Calculated properties

According to DFT (r2SCAN), InAlS3 (R3c) (-1.5% uniaxial strain along [0001]) has a V/N of 19.4 Å³ per atom. According to DFT-PBEsol, K2Na2PbO4 (C2/m) has a V/N of 16.9 Å³ per atom.